thermal (plasma-free) ALD of Mo on Mo(321), MoCl₄ + B₂H₆ chemistry, doses: 10 Pa for 2 s then 100 Pa for 10 s, with 5 s purges | a mean-field microkinetic model on RPBE//rev-vdW-DF2 (worse than guessing on published processes) (remark: this model missed its lab check; every site acts as a step edge in the model; saturation is unsure, as dense layers rebuild the surface; no growth of Mo, with solid MoB2 favoured; that may be false, as this functional puts deposition too far uphill) | net GPC (Mo, 100 °C) 0.00 atoms/nm²